When Ag1 Ca1 Pd1 in No. 74 is calculated with r2SCAN, the average QTAIM charge of Ca is 1.35 e, the average QTAIM charge of Pd is -0.85 e and the average QTAIM charge of Ag is -0.50 e. We ran r2SCAN on B1 Br2 K1 O3 Zn2 in No. 155 and found that its 3p-projected electron count per K site in the occupied bands is 6.0, its potassium 3p band centre (filled states only, valence band top at zero) is -11.73 eV, its 3d-projected electron count per Zn site in the occupied bands is 10, its zinc 3d band centre (filled states only, valence band top at zero) is -4.18 eV, its 2p-projected electron count per B site in the occupied bands is 1.0 and its boron 2p band centre (filled states only, valence band top at zero) is -4.41 eV. We ran r2SCAN on TaVCr4 in F-43m and found that its average QTAIM charge of Ta is 0.67 e, its average QTAIM charge of V is 0.89 e and its average QTAIM charge of Cr is -0.39 e. When Mg3 Pd20 Si6 in No. 225 is calculated with r2SCAN, the R(450 nm) is 50 %, the R(550 nm) is 54 %, the R(633 nm) is 63 % and the R(650 nm) is 64 %. We ran r2SCAN on Ba1 Bi2 Ni2 in No. 12 and found that its nearest-neighbour bond length d(Ni–Bi) is 2.59 Å and its nearest-neighbour bond length d(Ba–Ni) is 3.33 Å. We ran r2SCAN on Mo1 P2 V1 in No. 44 and found that its absorption cross section per unit volume of a small sphere in water from 400 to 700 nm is 13 μm²/μm³ and its absorption cross section per unit volume of a small sphere in water from 700 to 1350 nm is 4.2 μm²/μm³. We ran r2SCAN on B2 Co8 La1 Y1 in No. 191 and found that its average volume of lanthanum atoms by Bader partitioning is 19.2 Å^3, its average volume of yttrium atoms by Bader partitioning is 13.5 Å^3, its average volume of cobalt atoms by Bader partitioning is 12.7 Å^3 and its average volume of boron atoms by Bader partitioning is 8.4 Å^3. We ran r²SCAN+U on Al1 Ni1 O4 Sc1 in No. 74 and found that its elastic shear modulus is 97.5 GPa, its modulus of elasticity is 252 GPa, its negative ratio of transverse to axial strain is 0.29, its crystal density is 4.43 g cm⁻³, its bulk modulus (K) is 201 GPa and its Ranganathan–Ostoja-Starzewski anisotropy index is 0.08. We ran r²SCAN+U on chromium monoxide (CrO) in No. 66 and found that its principal EFG component V_zz at the Cr site is 7.96 ×10²¹ V/m², its EFG asymmetry (Cr) is 0.24, its Cr NQCC (absolute value) is 28.9 MHz, its max. NQR freq. (Cr) is 14.6 MHz, its principal EFG component V_zz at the O site is -0.25 ×10²¹ V/m² and its EFG asymmetry (O) is 0.54. When Ag1 In2 Li1 Te4 in No. 121 is calculated with r²SCAN+rVV10, the electron mass m* in the basal (ab) plane is 0.14 m_0 and the electron effective mass m_e* along the c direction is 0.16 m_0. We ran r2SCAN on ordered K₀.₂₅Na₀.₇₅H in No. 139 and found that its electron mass m* in the basal (ab) plane is 0.51 m_0 and its electron effective mass m_e* along the c direction is 0.49 m_0. We ran r²SCAN shifted to the HSE06 gap on As1 Ba1 Cl1 O2 in No. 63 and found that its refractive index along the a axis at 589 nm is 1.94, its refractive index at 589 nm for light polarized along b is 1.85 and its n_c(589 nm) is 2.01. We ran r²SCAN+rVV10 on C₁₂H₂₂Cl₂MgN₁₀O₆ in No. 2 and found that its 1s-projected electron count per H site in the occupied bands is 0.5, its hydrogen 1s band centre (filled states only, valence band top at zero) is -6.36 eV, its 3p-projected electron count per Cl site in the occupied bands is 5.7 and its chlorine 3p band centre (filled states only, valence band top at zero) is -0.75 eV. We ran r2SCAN on Ag1 Cu3 Sr4 in No. 25 and found that its N(E_F) is 0.58 per eV per atom. When In3 Ir2 Sr1 in No. 63 is calculated with r2SCAN, the nearest-neighbour bond length d(Ir–In) is 2.69 Å and the nearest-neighbour bond length d(Sr–In) is 3.31 Å. When Yb₂(C₃H₂O₆)₃·6H₂O in No. 155 is calculated with r²SCAN+rVV10 shifted to the HSE06 gap, the absorption threshold for vertical transitions at α = 1 μm⁻¹ is 4.29 eV, the calculated absorption onset energy minus bandgap is 0.07 eV, the absorption threshold for vertical transitions at α = 10 μm⁻¹ is 8.26 eV, the optical absorption coefficient for vertical transitions at a wavelength of 589 nm is 0.00 per μm and the η_max of an ideal 0.5 μm thick solar cell (direct transitions only) is 0.0 %. When LaRh3P2 in C2/m is calculated with r2SCAN, the incompressibility is 171 GPa. We ran r²SCAN+rVV10 on C₁₈H₁₅NO₃ in No. 2 and found that its hole effective mass at 11 degrees from the crystallographic a direction is 2.6 m_0, its hole effective mass m_h* at 14° from [001] is 6.7 m_0 and its effective hole mass at 10 degrees from the direction perpendicular to the a–c plane is 23 m_0. When Au1 Bi2 Pd1 in No. 164 is calculated with r2SCAN, the average QTAIM charge of Pd is -0.43 e, the average QTAIM charge of Au is -0.51 e and the average QTAIM charge of Bi is 0.47 e. When Ca2 Cu1 Ir1 in No. 38 is calculated with r2SCAN, the perceptual lightness L* is 76, the a* coordinate in CIELAB color space is 1, the b* (CIELAB color) is 7 and the C* (CIELAB color) is 7. We ran r²SCAN+U on Mn2 O8 Sn3 in No. 12 and found that its elastic shear modulus is 44.1 GPa, its modulus of elasticity is 119 GPa, its negative ratio of transverse to axial strain is 0.35, its crystal density is 5.83 g cm⁻³, its bulk modulus (K) is 126 GPa and its Ranganathan–Ostoja-Starzewski anisotropy index is 2.8. We ran r2SCAN on Cu1 Fe1 Ta4 in No. 124 and found that its N(E_F) is 0.79 per eV per atom. We ran r2SCAN on CePdIn in P-62m and found that its average volume of cerium atoms by Bader partitioning is 21.8 Å^3, its average volume of palladium atoms by Bader partitioning is 24.5 Å^3 and its average volume of indium atoms by Bader partitioning is 23.9 Å^3. We ran r²SCAN+rVV10 on As2 Ge3 Te6 in No. 166 and found that its effective mass of electrons is 0.12 m_0.